First-principles data

At the PBEsol+D3(BJ) level, an atomically thin sheet of GaInSe2 in P-3m1 (thickness 1 layer) (remark: doubtful) shows an electron affinity of 4.5 eV.
At the DFT-PBEsol level, Bi substituting for Ge in Si2GeSn in P3m1 (1 in 9) shows an average DOS within approximately ±0.4 eV of the Fermi level of 0.197 states/eV per atom.
According to revPBE+D3(BJ), the (100) face of As3Ga2In in Imm2 (6.1-Å-thick slab) (remark: doubtful: it includes the strain energy of another functional's geometry) has a surface energy of 0.9 J/m^2.
According to SCAN, Bi substituting for Sn in SnSiO4 in C2221 (1 in 4) has a total spin moment m_s of the cell of 1 μB and a maximum local spin moment of 0.282 μB.
According to DFT-PBE, a Br-on-S substitution (Br_S) (next to 6 Mg) in Cd4Mg2S3Se3 in P-3m1 (substituted fraction x = 1/9) has an average DOS within approximately ±0.4 eV of the Fermi level of 0.055 states/eV per atom.
According to DFT-PBEsol, a Fe-on-Mo substitution (Fe_Mo) in HfMo3WZr in R3m (substituted fraction x = 1/12) has an average DOS within approximately ±0.4 eV of the Fermi level of 0.637 states/eV per atom, an electron spin polarization in an energy window around E_F of 3.49 % and a total spin moment m_s of the cell of 0.565 μB.
At the PBE+D3 level, zinc blende InP in F-43m shows a computed direct gap E_g,dir of 0.423 eV. As measured, it has a band gap of 1.34 eV (zincblende, 300 K, direct).
At the MS2 level, CaH12I2O6 in P321 shows a computed widest DOS gap near the Fermi level E_F of 3.815 eV and a computed E_LUMO − E_HOMO of 3.815 eV.